Computed values

We ran PET-MAD-S 1.6 (machine-learned potential) on rhombohedral Na4SrAs2 (space group R-3m, No. 166) and found that its B0 is 29 GPa. We ran PET-OMat-S (machine-learned potential) on tetragonal Sc3Cd2In (space group P4/mmm, No. 123) and found that its B0 is 66 GPa. When monoclinic SnHfBr6 (space group C2/m, No. 12) is calculated with PET-OMat-S+D3(BJ) (machine-learned potential), the B0 is 17 GPa. When trigonal GaB2NSb2 (space group P3m1, No. 156) is calculated with PBEsol, the B0 is 103 GPa. We ran HSE06 on cubic La6LuSe8 (space group Fm-3m, No. 225) and found that its B0 is 64 GPa. When Nb4Ni3Rh5 (space group Pm) is calculated with SevenNet-0 (machine-learned potential), the B0 is 210 GPa. When rhombohedral Rb2PbSe2O8 (space group R-3m, No. 166) is calculated with r2SCAN, the B0 is 43 GPa. When monoclinic Zn3Sn3Se2Te4 (space group C2/m, No. 12) is calculated with PET-MAD-S 1.6 (machine-learned potential) (remark: doubtful: it relaxed to a cell whose proportions differ from the given one's by over 8%), the B0 is 30 GPa. We ran SevenNet-l3i5 (machine-learned potential) on tetragonal MnAu7 (space group I4/mmm, No. 139) and found that its B0 is 126 GPa. We ran r2SCAN on trigonal InGaPSb (space group P3m1, No. 156) and found that its B0 is 60 GPa. When tetragonal Nb4Ga3 (space group I4/mmm, No. 139) is calculated with PET-OMat-S (machine-learned potential), the B0 is 135 GPa. We ran SevenNet-l3i5 (machine-learned potential) on orthorhombic Ti2Nb2CoAl7 (space group Imm2, No. 44) and found that its B0 is 130 GPa.